In2ScGaAl4N8 [Cm] by PET-OMAD-S+D3(BJ) (machine-learned potential) → shear modulus (Hill average) 74.64 GPa, Young's modulus (Hill average) 196.0 GPa, highest zone-centre vibration of the computed cell 736.9 cm⁻¹, energy of mixing from InGaAl2N4 and InScAl2N4 in the Pm structure 5.380 meV/atom, Poisson's ratio (Hill average) 0.313, longitudinal speed of sound in a polycrystal 7.503 km/s
tetragonal tungsten trioxide [P4/ncc], W-site Nb, 1 in 8 by DFT (PBEsol) → lattice constant a 5.381 Å, lattice constant c 7.760 Å, mean distance from the doped site to its 5 nearest neighbours 1.931 Å, change in volume per atom 3.335 %
BiSb3Se4Te2 [Pm], sheet, 1 layer by r2SCAN+D3(BJ) → electron affinity 4.63 eV
HgZnS2 [P63mc], (10-10) surface, 3.4 Å film by r2SCAN meta-GGA → computed band gap 1.68 eV
trigonal AlGa2B3N3P3 [P31m] by revPBE → volume 12.2 Å³/atom
rhombohedral MnS (manganese sulfide) [R-3m], neutral H interstitial, 28-atom cell by PBEsol+U → net spin moment of the cell 1 μB, largest spin moment on one atom 4.452 μB
orthorhombic Ta2O5 (tantalum pentoxide) [Cmmm], (010) facet, 13.0 Å film by DFT (PBEsol) → mean distance to the nearest neighbour 1.927 Å, distance between the film's outermost nuclei 10.99 Å, shortest distance between two atoms 1.876 Å
ScAlN2 [R-3m], neutral Al-on-Sc antisite, 28-atom cell by mBJ → computed widest gap near the Fermi level 2.075 eV, computed gap between filled and empty levels 2.075 eV
Ga4Al2N5P [P3m1] by r2SCAN+SOC → density of states within about 0.4 eV of the Fermi level 0.039 states/eV per atom
rhombohedral InGa2AlO6 [R3], neutral In-on-Ga antisite defect (site 2 of 2), 40-atom cell by HSEsol → computed widest gap near the Fermi level 4.567 eV, computed gap between filled and empty levels 4.567 eV
InScZnO4 [R3m] by r2SCAN meta-GGA → lattice constant a 3.412 Å, lattice constant c 26.45 Å
tetragonal RuNiAl2 [P4/mmm] by MACE-MPA-0 (machine-learned potential) → elastic constant C44 100.7 GPa
MgScAlO4 [R3m] by DFT (PBEsol) → computed band gap 4.25 eV
rhombohedral Mg2GaAl3O8 [R-3m], neutral vacancy on the Al sublattice, 28-atom cell, from the pure elements by r2SCAN meta-GGA → defect formation energy 12.58 eV
tetragonal CaF2 (calcium fluoride) [I4/mmm], neutral native F interstitial, under +1.5% of biaxial strain in the (001) plane, 24-atom cell by DFT (PBE) → net spin moment of the cell 1 μB, largest spin moment on one atom 0.456 μB
tetragonal TiNbRu2 [P4/mmm], (110) facet, 8.7 Å film by PET-OMat-S (machine-learned potential) → surface energy 2.26 J/m2